Relaxed structures from a DFT study of Sc on Ga's site at the threading mixed (a+c) dislocation in GaN (P63mc)

They can include metastable forms and reference structures, such as a clean host or a free molecule. Learned potentials proposed many of the starting structures, and made any amorphous part.

The defect in the dipole's cell (Ga335N336Sc, charge +2), relaxed in r2SCAN:
672
Lattice="19.2073 -19.3712 2.4399 18.9034 19.3712 -3.2153 0 0 10.3674" pbc="T T T"
N 16.96 11.994 -1.854
N 21.712 9.213 -1.774
N 20.175 11.983 -1.752
N 23.341 11.994 -1.793
N 15.481 14.845 -1.779
N 18.737 14.767 -1.645
N 21.93 14.761 -1.631
Ga 28.041 7.45 -1.514
Ga 13.681 10.163 -1.539
Ga 15.299 7.292 -1.371
Ga 26.45 10.161 -1.375
N 20.637 17.535 -1.425
N 17.461 17.57 -1.432
Ga 16.898 10.118 -1.265
Ga 15.347 12.946 -1.301
Ga 24.91 7.426 -1.204
Ga 23.3 10.158 -1.179
Ga 24.939 12.913 -1.185
Ga 26.615 4.72 -1.131
Ga 18.549 7.351 -1.135
Ga 21.756 7.389 -1.084
Ga 20.117 10.132 -1.144
Ga 18.581 12.897 -1.118
Ga 21.778 12.905 -1.085
Ga 17.163 15.698 -0.988
Ga 20.334 4.614 -0.91
Ga 23.506 4.65 -0.939
Ga 20.368 15.671 -0.931
Ga 28.595 2.091 -0.794
Ga 25.451 1.917 -0.695
Ga 19.092 18.451 -0.706
Ga 35.354 0.981 -0.624
Ga 32.219 1.258 -0.613
Ga 19.14 1.824 -0.622
Ga 22.296 1.868 -0.632
Ga 30.323 -0.506 -0.491
N 32.567 4.779 -0.387
Ga 24.21 -0.887 -0.325
Ga 27.352 -0.803 -0.34
N 7.083 4.64 -0.278
Ga 12.857 0.54 -0.128
Ga 34.175 3.785 -0.122
N 10.357 4.573 -0.104
N 8.863 7.395 -0.057
Ga 26.2 -3.632 0.016
Ga 9.881 0.841 0.033
Ga 6.732 0.912 0.042
Ga 3.572 0.919 0.053
N 10.525 10.208 0.108
N 31.362 -4.362 0.166
N 12.121 7.321 0.232
Ga 16.797 -3.799 0.309
Ga 29.467 -3.547 0.272
Ga 5.444 3.696 0.265
Ga 8.652 3.666 0.336
N 29.553 4.795 0.258
N 13.721 4.402 0.423
N 27.98 7.469 0.426
N 13.727 10.172 0.434
Ga 7.209 6.47 0.456
Ga 11.925 3.577 0.565
Ga 10.427 6.415 0.648
N 15.33 7.279 0.602
N 26.408 10.183 0.569
Ga 31.291 -6.276 0.744
N 12.208 -4.765 0.725
Ga 31.194 4.076 0.699
N 24.891 7.418 0.741
N 16.92 10.12 0.701
N 15.385 12.966 0.669
Ga 15.399 -6.589 0.824
N 26.593 4.691 0.812
N 18.566 7.329 0.828
N 20.117 10.133 0.813
N 23.28 10.167 0.77
N 18.579 12.916 0.842
N 24.898 12.946 0.763
N 10.646 -7.435 0.88
N 17.127 4.501 0.934
Ga 29.606 6.607 0.874
N 21.759 7.374 0.87
Ga 12.083 9.205 0.879
N 21.755 12.928 0.868
N 33.482 -1.666 1.02
N 20.361 4.58 1.049
N 23.521 4.623 1.012
Ga 13.675 6.292 1.031
N 17.151 15.728 0.973
N 20.335 15.704 1.025
Ga 28.018 9.274 1.055
Ga 13.714 12.037 1.091
N 7.553 -7.388 1.233
Ga 13.856 -4.048 1.173
N 28.647 2.016 1.161
Ga 15.282 9.17 1.201
N 19.05 18.493 1.247
Ga 12.279 -6.586 1.329
N 9.23 -4.666 1.268
Ga 33.096 -3.552 1.26
N 35.361 1.026 1.334
N 32.238 1.336 1.325
N 19.166 1.779 1.337
N 22.33 1.834 1.325
N 25.491 1.879 1.264
Ga 26.499 6.538 1.309
Ga 24.878 9.251 1.338
N 30.291 -0.523 1.434
N 16.008 1.635 1.355
Ga 28.193 3.847 1.4
Ga 16.954 6.399 1.412
Ga 18.513 9.198 1.411
Ga 16.944 11.977 1.364
Ga 23.341 11.991 1.441
Ga 15.484 14.795 1.417
Ga 10.693 -9.242 1.493
N 6.164 -4.609 1.496
Ga 23.368 6.482 1.518
Ga 21.717 9.225 1.456
Ga 20.163 11.975 1.475
N 11.202 -1.991 1.57
N 24.236 -0.922 1.629
N 27.36 -0.838 1.611
Ga 15.603 3.51 1.593
Ga 20.189 6.451 1.551
Ga 18.719 14.743 1.572
Ga 21.91 14.745 1.597
N 8.061 -1.852 1.686
N 14.758 -1.374 1.702
N 17.9 -1.059 1.72
N 21.077 -0.965 1.659
Ga 18.81 3.652 1.747
Ga 25.129 3.739 1.679
Ga 9.163 -6.509 1.777
Ga 10.832 -3.829 1.85
N 4.901 -1.833 1.762
Ga 35.149 -0.861 1.752
N 12.833 0.566 1.801
Ga 21.993 3.699 1.769
N 34.141 3.864 1.811
Ga 17.441 17.535 1.792
Ga 20.609 17.512 1.801
N 23.022 -3.711 1.938
Ga 32.113 -0.588 1.887
N 19.867 -3.751 2.014
N 26.218 -3.668 1.974
N 3.599 0.942 2.008
N 6.761 0.938 1.996
N 9.898 0.878 1.986
Ga 23.961 0.953 2.043
Ga 27.144 1.047 1.983
Ga 30.367 1.491 2.027
N 23.073 -14.724 2.123
Ga 7.764 -3.711 2.134
Ga 17.67 0.829 2.104
Ga 20.803 0.91 2.077
Ga 33.859 2.009 2.126
N 19.904 -14.719 2.189
N 21.621 -6.489 2.183
N 24.814 -6.459 2.167
N 16.767 -3.885 2.247
N 29.448 -3.525 2.183
Ga 14.656 0.576 2.249
N 5.472 3.718 2.222
N 21.631 -11.98 2.267
N 24.83 -11.968 2.252
N 23.269 -9.226 2.258
N 26.488 -9.197 2.321
N 28.057 -6.396 2.321
Ga 4.633 -3.693 2.256
Ga 29.027 -1.642 2.348
N 8.688 3.696 2.299
N 16.784 -14.656 2.38
N 18.474 -11.969 2.426
N 20.092 -9.248 2.353
N 18.471 -6.541 2.365
Ga 19.553 -1.886 2.435
Ga 22.708 -1.841 2.379
Ga 25.866 -1.788 2.37
Ga 12.879 -1.4 2.405
Ga 9.701 -1.006 2.387
N 7.233 6.486 2.416
Ga 19.617 -18.45 2.528
Ga 16.395 -2.036 2.529
Ga 3.351 -0.924 2.492
Ga 6.519 -0.931 2.453
N 11.961 3.59 2.526
N 31.062 3.756 2.515
N 16.935 -9.259 2.611
N 10.465 6.427 2.615
Ga 21.479 -15.683 2.724
N 15.333 -11.938 2.744
N 31.354 -6.3 2.734
Ga 21.485 -4.626 2.683
Ga 24.652 -4.586 2.658
Ga 11.562 1.693 2.714
Ga 2.05 1.847 2.734
Ga 8.382 1.818 2.727
Ga 5.213 1.851 2.713
Ga 18.343 -15.673 2.836
Ga 23.235 -7.374 2.839
N 15.338 -6.563 2.763
Ga 27.896 -4.495 2.783
N 29.545 6.537 2.813
Ga 20.065 -12.918 2.938
Ga 23.224 -12.907 2.852
Ga 21.697 -10.155 2.934
Ga 24.874 -10.125 2.911
Ga 20.088 -7.414 2.944
Ga 26.44 -7.327 2.899
Ga 18.388 -4.688 2.851
Ga 7.097 4.614 2.944
Ga 32.676 4.681 2.86
N 12.118 9.195 2.852
Ga 28.083 -10.113 3.04
N 13.785 -9.242 3.003
N 13.724 -3.793 2.994
N 13.736 6.294 3.01
N 27.971 9.243 2.995
Ga 18.553 -10.165 3.112
Ga 29.678 -7.274 3.148
Ga 10.357 4.532 3.107
N 13.73 12.06 3.061
Ga 16.941 -12.885 3.172
N 12.202 -11.898 3.192
Ga 16.97 -7.445 3.227
N 33.137 -3.537 3.239
Ga 8.847 7.377 3.159
N 15.312 9.167 3.172
N 12.215 -6.528 3.269
Ga 15.323 -4.729 3.319
N 28.101 3.744 3.345
N 26.448 6.487 3.253
N 24.853 9.231 3.285
Ga 10.483 10.184 3.319
N 16.963 11.992 3.331
Ga 15.414 -10.147 3.439
N 10.637 -9.208 3.434
N 16.979 6.376 3.378
Ga 12.08 7.298 3.441
N 18.528 9.193 3.372
N 21.713 9.213 3.409
N 20.177 11.982 3.432
N 23.342 11.993 3.391
N 15.525 14.838 3.392
Ga 31.457 -4.488 3.472
N 15.539 3.517 3.533
Ga 29.705 4.748 3.501
N 20.18 6.425 3.508
N 23.338 6.447 3.468
N 18.752 14.765 3.534
Ga 13.832 -12.804 3.586
N 25.069 3.682 3.626
Ga 13.684 10.157 3.65
N 21.935 14.76 3.551
Ga 13.842 -7.452 3.663
N 9.108 -6.463 3.721
N 35.113 -0.817 3.704
N 18.767 3.619 3.705
N 21.945 3.655 3.723
Ga 13.767 4.422 3.658
Ga 28.041 7.45 3.669
N 10.743 -3.742 3.791
N 32.083 -0.573 3.824
Ga 15.3 7.29 3.814
Ga 26.45 10.161 3.808
N 20.641 17.535 3.758
N 17.467 17.573 3.753
Ga 12.266 -10.11 3.862
N 27.085 0.983 3.945
Ga 16.899 10.116 3.92
Ga 15.351 12.941 3.89
Ga 12.357 -4.736 3.969
N 20.748 0.86 4.03
N 23.902 0.899 3.999
N 30.292 1.359 3.965
Ga 18.549 7.35 4.049
Ga 24.91 7.426 3.979
Ga 20.118 10.131 4.04
Ga 23.3 10.157 4.004
Ga 24.94 12.913 3.999
Ga 10.709 -7.421 4.124
N 7.706 -3.66 4.081
N 17.618 0.788 4.054
N 33.846 2.09 4.074
Ga 17.087 4.556 4.148
Ga 26.615 4.72 4.053
Ga 21.757 7.388 4.099
Ga 18.584 12.896 4.066
Ga 21.78 12.905 4.098
N 4.586 -3.653 4.207
Ga 33.474 -1.728 4.23
N 14.618 0.547 4.182
Ga 23.505 4.65 4.245
Ga 17.199 15.7 4.207
N 22.657 -1.891 4.333
N 25.822 -1.842 4.327
N 28.964 -1.743 4.309
N 12.828 -1.331 4.34
N 9.651 -0.954 4.348
Ga 20.334 4.614 4.273
Ga 20.378 15.671 4.254
N 19.5 -1.94 4.39
N 3.303 -0.882 4.446
N 6.467 -0.885 4.409
Ga 28.592 2.092 4.39
N 19.636 -18.422 4.483
Ga 7.575 -7.388 4.474
Ga 9.253 -4.695 4.511
N 16.389 -2.116 4.478
Ga 25.449 1.918 4.487
Ga 19.099 18.454 4.478
N 21.433 -4.666 4.634
N 24.625 -4.62 4.618
Ga 35.347 0.974 4.555
Ga 32.215 1.258 4.569
Ga 15.988 1.715 4.577
Ga 19.139 1.824 4.561
Ga 22.295 1.868 4.551
N 21.496 -15.661 4.677
Ga 6.154 -4.625 4.732
N 27.886 -4.55 4.748
Ga 30.32 -0.508 4.694
N 11.503 1.781 4.674
N 2.002 1.888 4.687
N 5.172 1.89 4.667
N 8.348 1.863 4.685
N 18.344 -15.643 4.785
N 23.233 -12.892 4.806
N 23.215 -7.388 4.794
N 18.309 -4.744 4.795
Ga 11.152 -2.072 4.799
Ga 27.341 -0.799 4.839
N 32.568 4.779 4.796
N 20.055 -12.902 4.887
N 21.682 -10.152 4.885
N 24.88 -10.123 4.868
N 20.041 -7.432 4.891
N 26.443 -7.344 4.862
Ga 8.025 -1.884 4.912
Ga 14.741 -1.283 4.941
Ga 17.884 -0.995 4.942
Ga 21.052 -0.926 4.886
Ga 24.206 -0.887 4.858
N 7.081 4.639 4.906
N 28.106 -10.118 5.006
Ga 4.869 -1.855 4.99
N 16.908 -12.863 5.113
N 18.515 -10.163 5.056
N 29.707 -7.3 5.121
Ga 12.857 0.539 5.056
Ga 34.175 3.783 5.061
N 10.357 4.571 5.079
N 8.86 7.39 5.126
Ga 18.102 -17.506 5.244
N 16.897 -7.472 5.17
Ga 19.857 -3.713 5.247
Ga 22.996 -3.679 5.166
Ga 26.187 -3.634 5.197
Ga 9.88 0.841 5.216
Ga 3.571 0.919 5.237
Ga 6.731 0.912 5.226
N 15.201 -4.81 5.258
N 10.515 10.189 5.291
Ga 19.956 -14.756 5.424
Ga 23.106 -14.751 5.352
N 15.355 -10.162 5.381
Ga 21.62 -6.465 5.415
Ga 24.794 -6.434 5.393
N 31.276 -4.41 5.39
Ga 29.431 -3.531 5.388
Ga 5.443 3.695 5.448
N 29.553 4.796 5.441
N 12.12 7.317 5.415
N 13.761 -12.848 5.526
Ga 21.661 -11.992 5.5
Ga 24.837 -11.978 5.478
Ga 23.274 -9.218 5.487
Ga 26.471 -9.194 5.543
Ga 28.016 -6.381 5.541
Ga 16.797 -3.799 5.493
Ga 8.652 3.665 5.519
Ga 16.861 -14.708 5.621
Ga 20.119 -9.242 5.59
N 13.764 -7.478 5.603
Ga 18.495 -6.514 5.606
N 13.722 4.4 5.608
Ga 7.207 6.467 5.641
N 27.98 7.47 5.61
N 13.73 10.165 5.621
Ga 18.527 -11.988 5.666
Ga 11.925 3.576 5.748
N 12.203 -10.138 5.801
Ga 10.427 6.413 5.832
N 15.331 7.277 5.786
N 26.407 10.184 5.753
Ga 16.985 -9.27 5.853
Ga 31.271 -6.339 5.941
N 12.208 -4.765 5.909
Ga 31.194 4.079 5.881
N 24.891 7.419 5.925
N 16.92 10.121 5.885
N 24.898 12.946 5.947
N 15.379 12.97 5.856
Ga 15.402 -11.975 5.985
Ga 15.399 -6.589 6.008
N 26.593 4.692 5.996
N 18.566 7.329 6.012
N 20.117 10.133 5.997
N 23.28 10.166 5.954
N 18.58 12.915 6.026
N 10.646 -7.435 6.064
N 17.127 4.501 6.118
Ga 29.607 6.608 6.058
N 21.759 7.374 6.053
Ga 12.083 9.201 6.061
N 21.755 12.927 6.052
Ga 13.845 -9.272 6.247
N 33.503 -1.629 6.194
N 20.36 4.58 6.233
N 23.52 4.624 6.196
Ga 13.675 6.29 6.215
Ga 28.018 9.275 6.238
N 17.166 15.727 6.164
N 20.34 15.704 6.209
N 28.645 2.018 6.345
Ga 13.697 12.043 6.273
Ga 12.275 -11.933 6.434
N 7.554 -7.388 6.417
Ga 13.856 -4.048 6.357
N 25.487 1.883 6.446
Ga 15.282 9.169 6.385
N 19.056 18.496 6.431
Ga 12.279 -6.586 6.512
N 9.23 -4.666 6.452
Ga 33.264 -3.497 6.499
N 35.367 1.038 6.514
N 32.241 1.342 6.508
N 16.008 1.635 6.539
N 19.165 1.779 6.52
N 22.328 1.835 6.508
Ga 26.499 6.539 6.493
Ga 24.878 9.251 6.522
Ga 16.94 11.979 6.546
N 30.292 -0.517 6.619
Ga 28.193 3.85 6.583
Ga 16.954 6.398 6.596
Ga 18.513 9.198 6.594
Ga 21.717 9.225 6.64
Ga 23.342 11.991 6.625
Ga 15.489 14.8 6.621
Ga 10.693 -9.242 6.676
N 6.166 -4.609 6.679
Ga 20.189 6.451 6.735
Ga 23.368 6.483 6.702
Ga 20.163 11.974 6.658
N 11.202 -1.99 6.753
N 21.075 -0.965 6.843
N 24.23 -0.92 6.812
N 27.343 -0.825 6.789
Ga 15.602 3.51 6.776
Ga 18.727 14.741 6.761
Ga 21.913 14.744 6.782
N 8.062 -1.852 6.869
N 4.902 -1.833 6.945
N 14.758 -1.375 6.886
N 17.899 -1.059 6.903
Ga 35.169 -0.839 6.941
Ga 18.809 3.652 6.931
Ga 25.128 3.741 6.863
Ga 9.163 -6.509 6.961
Ga 10.832 -3.829 7.033
N 12.833 0.566 6.985
Ga 21.993 3.7 6.952
N 34.142 3.867 6.995
Ga 17.45 17.536 6.977
Ga 20.613 17.512 6.986
N 23.016 -3.71 7.122
Ga 32.116 -0.574 7.073
N 18.051 -17.457 7.197
N 19.865 -3.751 7.198
N 26.201 -3.663 7.158
N 3.6 0.942 7.191
N 6.761 0.938 7.18
N 9.898 0.879 7.169
Ga 23.959 0.955 7.226
Ga 27.139 1.057 7.167
Ga 30.369 1.501 7.211
N 23.072 -14.725 7.307
Ga 7.765 -3.711 7.318
N 29.393 -3.488 7.314
Ga 17.67 0.829 7.288
Ga 20.802 0.91 7.261
Ga 33.861 2.013 7.311
N 19.902 -14.721 7.373
N 24.829 -11.969 7.436
N 23.268 -9.226 7.441
N 21.619 -6.489 7.367
N 24.812 -6.458 7.35
N 16.766 -3.885 7.431
Ga 4.636 -3.693 7.44
Ga 14.656 0.576 7.433
N 5.472 3.719 7.406
N 21.63 -11.981 7.451
N 20.091 -9.249 7.537
N 26.487 -9.197 7.505
N 18.471 -6.541 7.549
N 28.055 -6.389 7.507
Ga 29.001 -1.618 7.515
N 8.688 3.697 7.482
N 16.783 -14.657 7.563
N 18.474 -11.97 7.61
Ga 19.552 -1.886 7.619
Ga 22.705 -1.84 7.563
Ga 25.858 -1.783 7.555
Ga 12.879 -1.4 7.588
Ga 9.701 -1.005 7.57
Ga 6.52 -0.931 7.636
N 7.234 6.488 7.601
Ga 19.615 -18.451 7.711
Ga 16.394 -2.037 7.712
Ga 3.354 -0.923 7.675
N 11.96 3.591 7.71
N 31.061 3.756 7.697
N 16.935 -9.259 7.795
Ga 24.643 -4.586 7.843
N 10.465 6.429 7.799
Ga 21.478 -15.683 7.907
N 15.333 -11.939 7.928
N 15.338 -6.563 7.947
N 31.341 -6.362 7.91
Ga 21.482 -4.626 7.867
Ga 11.562 1.694 7.897
Ga 2.052 1.849 7.918
Ga 8.382 1.818 7.911
Ga 5.214 1.852 7.897
Ga 18.341 -15.675 8.019
Ga 23.223 -12.907 8.035
Ga 23.234 -7.374 8.023
Ga 18.387 -4.689 8.035
Ga 27.872 -4.48 7.955
Ga 32.675 4.681 8.044
N 29.545 6.537 7.997
N 12.118 9.197 8.034
Ga 20.064 -12.919 8.121
Ga 21.696 -10.155 8.118
Ga 24.873 -10.125 8.094
Ga 20.087 -7.414 8.128
Ga 26.439 -7.326 8.081
Ga 7.098 4.616 8.128
Ga 28.078 -10.121 8.227
N 13.785 -9.242 8.187
N 13.723 -3.793 8.178
N 13.735 6.295 8.194
N 27.971 9.243 8.179
Ga 18.553 -10.165 8.296
Ga 29.676 -7.301 8.334
Ga 10.357 4.533 8.291
Ga 8.849 7.381 8.343
N 13.723 12.066 8.25
Ga 16.941 -12.886 8.355
N 12.203 -11.898 8.375
Ga 16.97 -7.445 8.411
Sc 31.253 -4.322 8.441
N 33.191 -3.498 8.44
N 26.448 6.487 8.437
N 15.31 9.17 8.357
N 12.215 -6.528 8.453
Ga 15.322 -4.729 8.503
N 28.101 3.744 8.528
N 24.853 9.231 8.469
Ga 10.49 10.196 8.505
Ga 15.414 -10.147 8.623
N 10.637 -9.208 8.618
N 16.979 6.377 8.562
Ga 12.079 7.3 8.625
N 18.527 9.193 8.556
N 15.539 3.517 8.717
Ga 29.705 4.749 8.685
N 20.18 6.425 8.692
N 23.338 6.447 8.652
Ga 13.833 -12.803 8.77
Ga 13.842 -7.452 8.847
N 25.069 3.681 8.811
Ga 13.767 4.423 8.841
N 9.108 -6.463 8.905
N 35.132 -0.8 8.891
N 18.767 3.619 8.889
N 21.945 3.655 8.906
Ga 12.266 -10.11 9.045
N 10.743 -3.742 8.974
N 32.093 -0.577 9.009
N 27.088 0.983 9.131
N 30.297 1.361 9.149
Ga 12.357 -4.736 9.153
N 17.618 0.788 9.238
N 20.749 0.86 9.214
N 23.904 0.899 9.183
Ga 10.709 -7.421 9.308
N 7.707 -3.66 9.265
N 33.849 2.091 9.259
Ga 17.087 4.557 9.331
N 4.588 -3.653 9.391
Ga 33.502 -1.716 9.426
N 14.618 0.547 9.366
N 22.661 -1.891 9.517
N 25.829 -1.841 9.512
N 28.976 -1.743 9.485
N 12.828 -1.33 9.524
N 9.652 -0.954 9.532
N 19.501 -1.94 9.574
N 3.305 -0.882 9.629
N 6.469 -0.885 9.592
N 19.638 -18.419 9.666
Ga 7.576 -7.388 9.657
Ga 9.253 -4.695 9.694
N 16.389 -2.116 9.662
N 21.437 -4.665 9.819
N 24.634 -4.618 9.803
Ga 15.988 1.715 9.76
N 21.497 -15.66 9.86
Ga 6.155 -4.625 9.916
N 27.917 -4.541 9.935
N 11.503 1.782 9.858
N 2.004 1.889 9.871
N 5.173 1.891 9.851
N 8.349 1.864 9.868
N 18.345 -15.639 9.968
N 23.234 -12.891 9.99
N 23.217 -7.387 9.977
N 26.447 -7.34 10.045
N 18.31 -4.743 9.979
Ga 11.152 -2.072 9.983
N 20.056 -12.901 10.071
N 21.683 -10.151 10.068
N 24.881 -10.121 10.052
N 20.042 -7.431 10.075
Ga 8.025 -1.884 10.096
Ga 14.742 -1.282 10.124
Ga 17.885 -0.995 10.125
Ga 21.054 -0.926 10.07
N 18.516 -10.162 10.24
N 28.11 -10.112 10.193
Ga 4.87 -1.855 10.174
N 16.909 -12.861 10.297
N 29.72 -7.282 10.312
Ga 18.106 -17.501 10.428
N 16.898 -7.471 10.353
N 15.201 -4.809 10.442
Ga 19.859 -3.712 10.431
Ga 23.001 -3.679 10.35
Ga 23.107 -14.75 10.536
Ga 19.957 -14.754 10.607
N 15.355 -10.161 10.564
Ga 21.621 -6.465 10.599
Ga 24.797 -6.433 10.577
N 13.761 -12.848 10.71
Ga 21.662 -11.991 10.684
Ga 24.838 -11.977 10.662
Ga 23.275 -9.216 10.671
Ga 26.473 -9.191 10.727
Ga 28.021 -6.381 10.723
Ga 16.861 -14.706 10.805
Ga 18.528 -11.987 10.849
Ga 20.12 -9.241 10.774
N 13.764 -7.478 10.787
Ga 18.496 -6.514 10.79
N 12.203 -10.137 10.985
Ga 16.985 -9.27 11.037
Ga 15.402 -11.975 11.169
Ga 13.845 -9.272 11.43
Ga 12.275 -11.933 11.618
N 18.056 -17.452 12.381
